According to r²SCAN, a Zn atom (neighbours O at 1.90, 1.91, 2.05 and 2.09 Å; nearest metal Zn at 2.88 Å; 2.42 Å from the defect) at interstitial H (charge +1; as a hydroxyl; nearest metals Zn at 2.3 Å, Zn at 2.4 Å, Zn at 2.8 Å, Zn at 2.9 Å and In at 2.9 Å) in amorphous InGaZnO_x (In/Ga/Zn molar ratio 1/3/6) (remark: not checked against measurements; a learned potential made the glass; without the cell's charged background, about 0.2 eV higher per unit of positive charge; with the core hole its sign may differ) has an initial-state Zn 1s binding-energy shift (relative to its element's mean in the defect-free film) of -0.12 eV and an initial-state Zn 1s binding-energy shift (relative to the same atom without the defect) of 0.41 eV. According to one-shot HSE06 on r²SCAN+rVV10 orbitals and geometries, a free-standing (111) film of 6 cation layers cut from cubic (fluorite, Fm-3m) CeO2 (1×2 cell, bare, doped with 1 Hf for Ce per 102 Å² cell, dopants in the middle layers) (remark: not checked against measurements) has a solution energy (taking up monoclinic HfO2 and giving off fluorite CeO2) of 0.808 eV per Hf. According to rev-vdW-DF2//r²SCAN+rVV10, the etch step NF3(g) → 2 F (each on 1 Hf) + NF (on 1 O), with the surface's Hf-O parted (NF3 breaking its N-F bond) on bare amorphous HfO2 (1.19 nm² cell) (remark: not checked against measurements; one patch of a glass that a learned potential made) has an activation barrier (from the adsorbed state) of 0.00 eV, a transition-state energy (relative to the separated reactants) of -0.42 eV, a reverse barrier of 4.27 eV and an overall barrier (largest rise from any state to a later one) of 0.00 eV. At the RPBE on r²SCAN+rVV10 geometries level, a short-circuited bottom SrRuO3(001) (SrO-terminated) / tetragonal P4mm PbTiO3(001) / top SrVO3(001) (SrO-terminated) capacitor (17 cation planes thick, ending in TiO2, cubic perovskite SrRuO3 and cubic perovskite SrVO3 strained to fit the film, abrupt single-domain model, polarized away from the top interface, reached by spontaneous reversal from the opposite polarity) (remark: the same calculation in HSE06 missed its lab check; carriers spilled into the film in r2SCAN+rVV10, so barriers and fields reflect a pinned band edge, not the interface) shows an electron barrier (interface that the polarization points away from) of 0.85 eV, an electron barrier (interface that the polarization points toward) of -0.25 eV, a hole barrier (interface that the polarization points away from) of 0.85 eV and a hole barrier (interface that the polarization points toward) of 1.95 eV. At the PBEsol on HSE06 geometries level, chromium on the lanthanum site (CrLa) in A-type La2O3 (charge -1, spin 2, about C1 symmetry, nucleus: La with 7 O at 2.34 to 2.80 Å, 4.03 Å from the atom with the most spin) (remark: hardly checked against measurements for such a metal; the isotropic part lacks core polarization) shows an isotropic ¹³⁹La hyperfine coupling a of 2.37 MHz and an axial ¹³⁹La hyperfine coupling b (A∥ = a + 2b) of 0.33 MHz. According to HSE06 on r²SCAN geometries, an In atom (bonded to 6 O; 3.82 Å from the defect) at an O vacancy (charge +2; the missing O was bonded to 3 In and 1 Zn; nearest metals In at 2.3 Å, In at 2.3 Å, Zn at 2.5 Å, In at 2.5 Å and Ga at 3.4 Å) in amorphous InGaZnO_x (In/Ga/Zn molar ratio 3/2/1) (remark: such values missed their lab check, which had only other elements; a learned potential made the glass; includes a lasting rearrangement of the glass) has a quadrupole coupling C_Q of ¹¹⁵In of -111 MHz. At the r²SCAN+rVV10 level, O/Pd(111) with 7.6 O atoms nm⁻² adsorbed on the originally clean surface (surface area of 0.79 nm² per cell) (remark: a rebuilt layer, which a real surface needn't reach; its electronic state is in doubt; r2SCAN+rVV10's magnetism here may be an artefact) shows a number of broken back bonds in the cell of 6. At the LAK on r²SCAN geometries level, Te-substituted In2O3 (Ia-3, 3.12% of In atoms replaced, dopant density 9.5×10²⁰ cm⁻³) (neutral dopant in a periodic supercell, site coordinated by 6 O, undoped r2SCAN lattice parameters, site symmetry 3, without SOC) (remark: the same calculation in HSE06 missed its lab check; another form is close in energy, and other methods may prefer it) shows a rise of the absorption edge (undoped host with as many electrons in rigid bands) of 1.184 eV, an optical effective mass (undoped host with as many electrons in rigid bands) of 0.392 m_e and a unscreened plasma energy (undoped host with as many electrons in rigid bands) of 1.83 eV. At the PBEsol on rescaled r²SCAN geometries level, an extra Br atom in amorphous Ti37Al27C36 (in one cell, at the highest saddle of the easiest endless path, with nearby atoms Ti 2.43, Al 2.45, Al 2.52, Ti 2.77 Å away, without zero-point energy) (remark: not checked against measurements; the chain of hops may not join up in DFT; for H in metallic glasses such barriers are mostly above the measured ones; a learned potential made the glass) shows an activation energy of permeation (per atom, from Br2 gas) of 2.82 eV. According to transition-state theory on RPBE//r²SCAN+rVV10, the reaction O-GaMe2* + MeNH2 → O-GaMe(NHMe)* + CH4 (co-reactant's ligand exchange; following O-H* + GaMe3 → O-GaMe2* + CH4; the grafted Ga is bonded to one O and one OH of the surface) on (101)-oriented alpha-cristobalite SiO2 with a silanol number of 4.9 OH/nm2 (all single silanols) (in-plane supercell area of 1.63 nm²) (remark: r2SCAN+rVV10 missed its lab check on barriers) has a log10 of the rate constant of crossing the barrier in s⁻¹ (from the adsorbed state, 100 °C) of -4.0, a log10 of the rate constant of crossing the barrier in s⁻¹ (from the adsorbed state, 200 °C) of -0.6, a log10 of the rate constant of crossing the barrier in s⁻¹ (from the adsorbed state, 300 °C) of 1.6 and a log10 of the rate constant of crossing the barrier in s⁻¹ (from the adsorbed state, 400 °C) of 3.1. According to optB88-vdW//rev-vdW-DF2, the conversion of adsorbed CH3OH to adsorbed CH2OH plus adsorbed hydrogen on Ir(211) covered beforehand by 1.6 hfac per nm² (1.82 nm² cell, hfac: hexafluoroacetylacetonate) (remark: not checked against measurements) has a reaction energy (each species adsorbed separately) of -0.39 eV. At the r²SCAN level, an O atom (neighbours Ga at 1.87 Å (which has 5 O), Ga at 2.10 Å (5 O), In at 2.14 Å (6 O), In at 2.26 Å (5 O); 2.49 Å from the defect) at an O vacancy with one H 2.3 Å away (charge -1; as H on metal; the missing O was bonded to 1 In and 3 Ga; the metals nearest to the vacant site are Ga at 1.6 Å, Ga at 1.7 Å, Ga at 2.3 Å, In at 2.7 Å and Ga at 3.3 Å) in indium gallium oxide (amorphous, 1 In per 2 Ga) (remark: such values missed their lab check; a learned potential made the glass; metals trap two of the electrons, and in HSE06 such forms are almost never as stable as charge +1) shows a quadrupole coupling C_Q of ¹⁷O of -2.53 MHz and a field-gradient asymmetry η of 0.14.